| Compound | System | Theory | Remark | Result |
|---|---|---|---|---|
| rs-MgO (16-f.u. supercell, 8 Mg replaced with Ca) | one quasi-random cell, stress-free, space group P1, pseudocubic axes a ≤ b ≤ c | PBEsol on r²SCAN+rVV10 geometries | not checked against measurements | a-axis Born effective charge averaged over the Ca atoms 2.33 e; ⟨Z*bb⟩ of Ca 2.35 e; average dynamical effective charge of calcium in the c direction 2.35 e; a-axis Born effective charge averaged over the Mg atoms 2.08 e; ⟨Z*bb⟩ of Mg 2.07 e; average dynamical effective charge of magnesium in the c direction 2.07 e |
| rock-salt MgO with 4 Ca for Mg in 16 formula units | one quasi-random cell, stress-free, space group P1, pseudocubic axes a ≤ b ≤ c | PBEsol on r²SCAN+rVV10 geometries | not checked against measurements | a-axis Born effective charge averaged over the Ca atoms 2.30 e; ⟨Z*bb⟩ of Ca 2.28 e; average dynamical effective charge of calcium in the c direction 2.38 e; a-axis Born effective charge averaged over the Mg atoms 2.02 e; ⟨Z*bb⟩ of Mg 2.02 e; average dynamical effective charge of magnesium in the c direction 2.02 e |
| perovskite CaTiO3 with 1 Mg for Ti and 2 Ta for Ti in 8 formula units | lowest arrangement found, stress-free, space group P1, pseudocubic axes a ≤ b ≤ c | PBEsol on r²SCAN+rVV10 geometries | not checked against measurements | a-axis Born effective charge averaged over the Ca atoms 2.43 e; ⟨Z*bb⟩ of Ca 2.48 e; average dynamical effective charge of calcium in the c direction 2.46 e; a-axis Born effective charge averaged over the Ti atoms 6.73 e; ⟨Z*bb⟩ of Ti 6.68 e; average dynamical effective charge of titanium in the c direction 5.97 e |
| CaZrO3 with the perovskite structure | (110) film at +2% biaxial strain, space group Pnma, pseudocubic axes a ≤ b | PBEsol on r²SCAN+rVV10 geometries | not checked against measurements | a-axis Born effective charge averaged over the Ca atoms 2.44 e; ⟨Z*bb⟩ of Ca 2.44 e; average dynamical effective charge of calcium in the c direction 2.35 e; a-axis Born effective charge averaged over the Zr atoms 5.88 e; ⟨Z*bb⟩ of Zr 5.88 e; average dynamical effective charge of zirconium in the c direction 5.71 e |
| perovskite CaTiO3 with 1 Zr for Ti in 8 formula units | stress-free, space group P1, pseudocubic axes a ≤ b ≤ c | PBEsol on r²SCAN+rVV10 geometries | not checked against measurements | a-axis Born effective charge averaged over the Ca atoms 2.41 e; ⟨Z*bb⟩ of Ca 2.46 e; average dynamical effective charge of calcium in the c direction 2.45 e; a-axis Born effective charge averaged over the Ti atoms 6.68 e; ⟨Z*bb⟩ of Ti 6.64 e; average dynamical effective charge of titanium in the c direction 6.52 e |
| perovskite CaTiO3 with 2 Sc substituting for Ti and 1 O vacancy per 8 formula units | lowest arrangement found, stress-free, space group P1, pseudocubic axes a ≤ b ≤ c | PBEsol on r²SCAN+rVV10 geometries | not checked against measurements | a-axis Born effective charge averaged over the Ca atoms 2.43 e; ⟨Z*bb⟩ of Ca 2.45 e; average dynamical effective charge of calcium in the c direction 2.50 e; a-axis Born effective charge averaged over the Sc atoms 4.64 e; ⟨Z*bb⟩ of Sc 4.54 e; average dynamical effective charge of scandium in the c direction 4.94 e |
| perovskite-type CaTiO3 in which hafnium replaces 5 of the titanium atoms in 8 formula units | one quasi-random cell, stress-free, space group P1, pseudocubic axes a ≤ b ≤ c | PBEsol on r²SCAN+rVV10 geometries | not checked against measurements | a-axis Born effective charge averaged over the Ca atoms 2.45 e; ⟨Z*bb⟩ of Ca 2.39 e; average dynamical effective charge of calcium in the c direction 2.45 e; a-axis Born effective charge averaged over the Ti atoms 5.85 e; ⟨Z*bb⟩ of Ti 5.94 e; average dynamical effective charge of titanium in the c direction 5.81 e |
| perovskite CaTiO3 with 1 Ca substituting for Ti and 1 O vacancy per 8 formula units | lowest arrangement found, stress-free, space group P1, pseudocubic axes a ≤ b ≤ c | PBEsol on r²SCAN+rVV10 geometries | not checked against measurements | a-axis Born effective charge averaged over the Ca atoms 2.48 e; ⟨Z*bb⟩ of Ca 2.52 e; average dynamical effective charge of calcium in the c direction 2.48 e; a-axis Born effective charge averaged over the Ti atoms 6.12 e; ⟨Z*bb⟩ of Ti 5.68 e; average dynamical effective charge of titanium in the c direction 6.01 e |